Computed values

ordered Mg0.5Cd0.5S (I-42d, No. 122) was studied in revPBE, where its electron effective mass m* equals 0.22 mₑ. Within PBEsol, LaYLuAlO6 (R3) (2 + 2 superlattice) is found to have an average volume per atom of 13.2 A^3/atom. Within optB86b-vdW, ordered MnCoSb0.5As0.5 (P-4m2, No. 115) (2/2 superlattice) is found to have a net magnetization of 1.00 μ_B/atom. A two-dimensional (2D) nanosheet of BiSbSeTe2 (double layer, interlayer rotation 180°, Te at the Bi top site) was studied in HSE06@PBE (remark: doubtful), where its ionization potential (IP) equals 5.56 eV. Within rev-vdW-DF2, ordered MoSSe0.75Te0.25 (Pm, No. 6) is found to have a ΔH_f of -0.79 eV/atom. CaPbSn2F4I4 (P4mm, No. 99) (2/2 superlattice) was studied in LDA, where its hole conductivity effective mass (directional harmonic mean) equals 1.868 mₑ. Within PET-OMAD-S+D3(BJ) (machine-learned potential), HfSi2C3 (P6_3mc, No. 186) is found to have an average volume per atom of 11.9 A^3/atom. Within PBEsol, Ba2Bi (I4/mmm, No. 139) is found to have a ΔH_f of -0.83 eV/atom.